alpha-Al2O3 [R-3c], Y on Al's site next to a vacancy of O, net spin 1 μB at charge -1 and 0 μB at charge -2 by DFT-HSE06 (remark: the spin is unsure) → trap level E$_t$ − E$_v$ (−1/−2) 7.80 eV, trap depth E$_c$ − E$_t$ (−1/−2) 0.31 eV
single Sb-for-Si substitution in the surface plane of TiSi(210) with mixed Si/Ti termination, in the b < c < a setting by r2SCAN+rVV10 on rescaled rev-vdW-DF2 geometries (remark: the same calculation in rev-vdW-DF2 missed its lab check on pure metals) → E$_{form}$(Sb_Si) with respect to SbH$_3$(g) − 3/2 H$_2$(g) and solid Si -1.90 eV, segregation energy ΔE$_{seg}$ referenced to a like site 5.0 Å beneath the surface (negative values favour this site) -2.44 eV
amorphous indium gallium zinc oxide with an atomic ratio of In:Ga:Zn = 10:1:1, O atom (neighbours In at 2.12 Å (which has 5 O), In at 2.12 Å (4 O), In at 2.16 Å (5 O); 2.52 Å from the defect) at an O vacancy holding one H (charge +1; as H on metal; the missing O was bonded to 4 In; nearest metals In at 2.1 Å, In at 2.1 Å, In at 2.5 Å, In at 2.9 Å and Zn at 3.7 Å) by r2SCAN ΔSCF (remark: not checked against measurements; a learned potential made the glass; without the cell's charged background, about 0.2 eV higher per unit of positive charge) → O 1s core-level shift (CLS) from the mean O binding energy in the pristine film 0.19 eV
cleavage of the In–O bond by aqueous HF$_2$⁻ in the InCl$_2$(H$_2$O)-OIn(OH)$_2$(H$_2$O) cluster model of In$_2$O$_3$, microsolvated by 3 extra waters, 1 mol/L etchant, metal binds the entering ligand first by ωB97M-V/SMD//B3LYP-D4 (remark: this method missed its lab check; includes the metal's uptake of water; the metal may hold too few waters; forms with a further bridge, which can be much lower, were left out) → relative electronic energy of the pre-reactive complex (separated reactants set to zero) -150.2 kJ mol⁻¹, electronic energy of TS1 (In–F bond formation) relative to the isolated reactants -124.0 kJ mol⁻¹, relative electronic energy of IM1 with the bond uncleaved and a new non-water group on the metal center (separated reactants as zero) -165.2 kJ mol⁻¹, electronic energy of the second transition state (formation of the In–F bond) with respect to the isolated reactants -128.5 kJ mol⁻¹, electronic energy of the second reaction intermediate referenced to the free reactants (before bond cleavage, metal bearing a new non-water ligand) -172.5 kJ mol⁻¹, TS3 electronic energy relative to the sum of the isolated reactant energies (2-fold H transfer) -111.5 kJ mol⁻¹
β-Si3N4(0001) with 6.0 NH2 and 6.0 NH per nm², N atom (in C4H13N2Si; bonded to 2 H and Si) of the adsorbed product of the step N-SiH2(NEt2)* + NH2 → N-SiH(NH2)(NEt2)* + H (earlier: SiH2(NEt2)2 binds at N-H and loses NEt2 as HNEt2), coverage 0.67 per nm² by r2SCAN ΔSCF on r2SCAN+rVV10 geometries (remark: not checked against measurements; the product may have lower forms) → core-level N 1s binding-energy shift relative to N bonded to 2 C and Si in gaseous SiH2(NEt2)2 -0.84 eV, initial-state part of the N 1s shift (relative to N bonded to 2 C and Si in gaseous SiH2(NEt2)2) -0.59 eV, final-state (screening) part of the N 1s shift (relative to N bonded to 2 C and Si in gaseous SiH2(NEt2)2) -0.25 eV
MgO, Ni-on-Mg substitution (Ni$_\text{Mg}$), total magnetization (μB): 2 for q = 0, 1 for q = -1 by HISS + one-dimensional multiphonon theory with HSE06 coupling (remark: such values missed their lab check badly, and real capture can be far faster) → electron trapping cross-section at room temperature, direct multiphonon mechanism, trap charge 0 before capture 3.8e-16 cm²
C_O defect near the interface between amorphous Al$_2$O$_3$ and the amorphous InGaZnO$_4$ beneath it, in the amorphous InGaZnO$_4$, 0.1 Å away from interface 2 by DFT-r2SCAN (remark: one site in one model; one charge is only metastable; the glass itself may hold the carrier; includes a wider rearrangement of the stack; an unsure charge correction; its depth differs with its charge; the same calculation in HSE06 missed its lab check) → (+6/+4) charge transition level above the VBM of amorphous InGaZnO$_4$ 1.69 eV, (+4/+3) charge transition level above the VBM of amorphous InGaZnO$_4$ 2.45 eV, (+4/0) charge transition level above the VBM of amorphous InGaZnO$_4$ 1.83 eV, (+3/+2) charge transition level above the VBM of amorphous InGaZnO$_4$ 1.77 eV, (+2/+1) charge transition level above the VBM of amorphous InGaZnO$_4$ 1.78 eV
4H-SiC [P6$_3$mc], complex of a N-on-C substitution and a Cl-on-C substitution (N$_\text{C}$–Cl$_\text{C}$), 4H polytype, charge -1, spin 1/2, on the hexagonal site of C and the hexagonal site of C, about C1 symmetry, nucleus: Cl with 2 Si at 2.14 to 2.43 Å, part of the defect, 2.43 Å from the atom with the most spin by PBEsol on HSE06 geometries → eQV_zz/h for ³⁵Cl -21.5 MHz, integrated spin magnetization in the atom's Voronoi volume 0.018 electrons
Ni$_2$Al$_3$ [P$\bar{3}$m1], vacancy-mediated Mn diffusion, occupying the Al lattice site, associated with a missing Al atom by DFT-r2SCAN → net atomic charge of Mn from Bader analysis, lowest-energy state 0.49 e, μ(Mn) in the lowest-energy state 3.79 Bohr magnetons, defect-induced volume change upon relaxation, lowest-energy state -3.5 Å^3, closest Mn-Ni contact in the lowest-energy structure 2.47 Å, closest Mn-Al contact in the lowest-energy structure 2.69 Å
monoclinic ZrO$_2$, complex of a N-on-O substitution and a Hf-on-Zr substitution (N$_\text{O}$–Hf$_\text{Zr}$), charge +2, spin 1/2, on the O site with 3 Zr at a mean 2.09 Å, about C1 symmetry, nucleus: Zr with 7 O at 2.03 to 2.29 Å, 3.12 Å from the atom with the most spin by PBEsol on HSE06 geometries → ⁹¹Zr nuclear quadrupole coupling constant (NQCC) -34.2 MHz, integrated spin magnetization in the atom's Voronoi volume 0.014 electrons
Cl-doped amorphous Ga-Zn-O (one Cl_O, Ga:Zn = 1:5), O site originally coordinated by four Zn atoms at 1.90, 1.95, 1.99 and 2.06 Å by DFT-r2SCAN (remark: a learned potential made the glass; not checked against measurements; one site in one model) → Fermi level, counted upwards from the conduction band minimum, at which the ion takes two electrons and parts into a neutral O vacancy and a distant ion (charge +1) 0.60 eV
amorphous indium gallium zinc oxide with an atomic ratio of In:Ga:Zn = 2:3:1, In atom (bonded to 6 O; 3.71 Å from the defect) at an O vacancy (charge 0; the missing O was bonded to 1 In and 2 Ga; nearest metals In at 1.6 Å, Ga at 1.8 Å, Ga at 2.1 Å, In at 2.9 Å and In at 3.6 Å) by DFT-r2SCAN (remark: not checked against measurements; a learned potential made the glass; with the core hole its sign may differ) → In 1s binding energy shift in the initial-state approximation, relative to the In mean in the pristine film -0.27 eV, In 1s binding energy shift in the initial-state approximation, relative to the same atom without the defect 0.01 eV
OH* → H* + O* on Rh(100) by harmonic transition-state theory on r2SCAN+rVV10//rev-vdW-DF2 (remark: the same calculation in rev-vdW-DF2 missed its lab check on barriers) → log10 of the forward rate constant in s⁻¹ at 200 °C 4.7, log10 of the forward rate constant in s⁻¹ at 300 °C 6.1, log10 of the forward rate constant in s⁻¹ at 400 °C 7.2, log10 of the reverse rate coefficient in s⁻¹ per surface site at 300 °C, for unit coverages of the reacting species 4.4
pre-reaction complex of the gas-phase ligand exchange AlH(CH$_3$)$_2$ + TiCl$_4$ → AlH(CH$_3$)Cl + Ti(CH$_3$)Cl$_3$, 2S+1 = 1 by ωB97M-V//ωB97X-D3(BJ) (remark: not checked against measurements) → relative enthalpy ΔH at 298 K (isolated reactants taken as zero) -80.0 kJ mol⁻¹
W2C [P-31m], Be on W's site by optB86b-vdW on r2SCAN geometries (remark: not checked against measurements) → defect formation energy of dissolved Be, chemical potentials fixed by bulk Be and bulk W 0.79 eV
alpha-quartz SiO$_2$, complex of a vacancy on the Si sublattice and a S-on-O substitution (V$_\text{Si}$–S$_\text{O}$), charge -1, spin 1/2, about C1 symmetry, nucleus: S with 1 O at 1.63 Å and 1 Si at 2.26 Å, part of the defect and with the most spin by r2SCAN on HSE06 geometries (remark: this charge is never the stable one; the isotropic part lacks core polarization) → isotropic component of the sulfur-33 hyperfine interaction 94.6 MHz, anisotropic ³³S hyperfine parameter b (A∥ = a + 2b) 63.2 MHz
ZrB$_2$/o-HfO$_2$/ZrB$_2$ stack in short circuit ((001)-oriented Pca2_1 film, Zr-terminated (0001) electrodes), 8 cation planes thick, AlB2-type ZrB2 strained to fit the film, abrupt single-domain model, polarization counted from cubic fluorite, at the interface that the polarization points toward by r2SCAN+rVV10 (remark: not checked against measurements; the film reconstructed here) → interface distance d from the film's terminal cations to the electrode's first atomic layer 2.83 Å, first-layer buckling of the electrode 0.17 Å, total Bader charge in the interface-side half of the electrode slab 5.83 e/nm², average net charge on the film's outermost oxygen atoms from Bader analysis -1.38 e, signed distance from the film's outermost cation plane to its outermost oxygen atom (outward positive) 1.55 Å
CH$_3$/Ru(0001) precovered with p-cymene at a density of 0.6 nm⁻², 1.59 nm² cell, cymene: p-cymene by optB88-vdW//rev-vdW-DF2 (remark: the same calculation in rev-vdW-DF2 missed its lab check on clean surfaces) → chemisorption or physisorption energy (negative if bound) -2.24 eV
C-type (bixbyite) In$_2$O$_3$(111) without adsorbates, F atom (bonded to Mo; one of 4 alike) of intact adsorbed MoF6, adsorbate coverage of 0.56 per nm² by PBEsol ΔSCF on r2SCAN+rVV10 geometries (remark: its lab check passed, but had no case like this; partly dissociated, with a bond stretched by over 18%; at best metastable, as a reacted form is lower; a bond of the surface opens) → F 1s BE (vs. E$_{vac}$ of the adsorbate-free surface, one-point calibration to experiment) 689.48 eV
GaP, complex of a vacancy on the P sublattice and a Zn-on-Ga substitution (V$_\text{P}$–Zn$_\text{Ga}$), charge +2, atom: Ga with 3 P at 2.29 to 2.30 Å, 2.9 Å from the defect by PBEsol ΔSCF on r2SCAN geometries (remark: such values missed their lab check, which had only other elements; one k-point can split like atoms by about 0.3 eV) → Ga 2p core-level shift relative to the perfect crystal 1.03 eV
amorphous indium gallium zinc oxide with an atomic ratio of In:Ga:Zn = 3:1:1, In atom (with a share of the trapped electrons; neighbours O at 2.13, 2.19, 2.19 and 2.22 Å; nearest metal In at 3.01 Å; 1.68 Å from the defect) at an O vacancy (charge 0; the missing O was bonded to 3 In; nearest metals In at 1.7 Å, In at 1.9 Å, In at 2.0 Å, In at 3.6 Å and Zn at 3.7 Å) by DFT-r2SCAN (remark: such values missed their lab check, which had only other elements; a learned potential made the glass) → indium-115 quadrupolar coupling C_Q -173 MHz, quadrupolar asymmetry parameter η$_Q$ 0.27
m-HfO$_2$, complex of a Cu interstitial defect and a Ca-on-Hf substitution (Cu$_\text{i}$–Ca$_\text{Hf}$), minimum-energy configuration at every charge state by DFT-r2SCAN (remark: not checked against measurements) → minimum principal component of the elastic dipole tensor, charge state -1, Fermi level at the valence band maximum (positive for expansion) 13.0 eV, elastic dipole tensor, middle principal component, q = -1, E$_F$ at VBM, positive if the defect expands the lattice 19.0 eV, highest principal component of the elastic dipole tensor, P$_{max}$ (charge state -1, Fermi level at the valence band maximum, positive for expansion of the host) 21.1 eV
P_Si substitutional defect at the coincidence-site interface of B20-type CoSi(001) and N-terminated TiN(111), substituting for Si 3.0 Å from the interface plane, one solute atom per 1.15 nm², matched at 6:15 surface cells, rotated by 0°, TiN strained by 1.5% and -2.4% by DFT-r2SCAN (remark: not checked against measurements; an idealized interface, with no sites tried inside the TiN; r2SCAN probably overstates its magnetism; may not be fully relaxed; the host has moments that may be an artifact; the interface was relaxed in a higher electronic state) → E$_{seg}$ vs. substitutional solute in bulk CoSi (E$_{seg}$ < 0: segregation favored) -0.34 eV
amorphous In-Ga oxide (In:Ga = 1:5), Ga atom (bonded to 4 O; 2.29 Å from the defect) at an O vacancy (charge +2; the missing O was bonded to 3 Ga; nearest metals Ga at 2.1 Å, Ga at 2.3 Å, Ga at 2.7 Å, Ga at 2.7 Å and Ga at 3.8 Å) by LAK on r2SCAN geometries (remark: such values missed their lab check; a learned potential made the glass; the sign means little, as η is near 1) → ⁷¹Ga C_Q 26.5 MHz
diamond (C), complex of substitutional N and substitutional Al (N$_\text{C}$–Al$_\text{C}$), minimum-energy configuration at every charge state by DFT-HSE06 → (+1/0) charge transition level above the VBM at -1.5% hydrostatic volume change 0.016 eV, (+1/0) charge transition level above the VBM at +1.5% hydrostatic volume change 0.021 eV, ε(+1/0) − E$_{VBM}$ for the lowest-energy orientation under [110] uniaxial stress at -1% strain 0.006 eV
(31$\bar{4}$4) twin grain boundary in hcp titanium by PBEsol + Landauer transport (remark: the same calculation in r2SCAN missed its lab check; its magnetic state is unsure) → specific resistance 2.28 fΩ m², mean probability of electron backscattering at the interface 59.5 %, Landauer–Büttiker conductance per unit area 0.2614 ×10¹⁵ S/m²
adsorbate-free Cu (111) facet, O atom (bonded to O, and to 2 Cu of the surface) of intact adsorbed HO2, adsorbate coverage of 1.14 per nm² by RPBE ΔSCF on r2SCAN+rVV10 geometries (remark: not checked against measurements; at best metastable, as a reacted form is lower) → O 1s BE shift from O with 2 bonded H neighbors in H$_2$O vapor (WF of the adsorbate-free surface added) -4.61 eV
amorphous indium-zinc oxide (1:5 In:Zn), O atom (neighbours Zn at 1.88 Å (which has 4 O), Zn at 1.93 Å (4 O), In at 2.07 Å (5 O); 3.32 Å from the defect) at an O vacancy (charge 0; the missing O was bonded to 3 In; nearest metals In at 1.8 Å, In at 1.9 Å, In at 2.3 Å, Zn at 3.1 Å and Zn at 3.2 Å) by r2SCAN with a full core hole (remark: such values missed their lab check; a learned potential made the glass) → O K-edge absorption onset shift relative to the same atom without the defect -0.55 eV, E$_{centroid}$(with defect) − E$_{centroid}$(without defect) for the same atom's O K-edge absorption 0.15 eV
reaction AlH(hfac)* → Al(hfac)* + H* on Al/Cu-terminated θ-CuAl2(101), hfac: hexafluoroacetylacetonate by optB88-vdW//rev-vdW-DF2 (remark: this method puts whole depositions too far uphill) → ΔE$_{rxn}$ (species adsorbed separately) 0.31 eV
a-InGaZnO$_4$, reaction Ga-O + NH3 → Ga-NH2 + H-O of one molecule with one Ga-O bond, for a representative 1.84 Å bond between the Ga under attack (bound to 4 O) and the leaving-group O (bound to 2 Ga and 1 Zn, at 111° and 113° to the bond) by PBE0-D3(BJ) on r2SCAN+rVV10 geometries (remark: a learned potential made the glass; the attacked bond doesn't fully break) → calculated supercell bandgap at the Γ point in the transition state 2.83 eV, calculated E$_g$(Γ) of the product cell 2.91 eV
YAl3N4 [Cm], Nb on Al's site, an ordered alloy, on the 2a site with 4 N neighbours at a mean 1.95 Å, with the pure elements as reservoirs by rev-vdW-DF2 with HSE06 band edges (remark: not checked against measurements) → defect formation energy E^f for a mid-gap Fermi level 0.83 eV, q minimizing the formation energy E$_f$(q) at E$_F$ = E$_g$/2 above the VBM 2 e
($\bar{1}$11) HfF$_4$ surface, reaction Hf(C2H5)4* → Hf vacancy + Hf(C2H5)4(g) at a top Hf atom (originally bonded to 6 F), 1.78 nm^2 surface supercell by ωB97M-V//r2SCAN+rVV10 (remark: not checked against measurements) → E$_{des}$ of the etch product 2.08 eV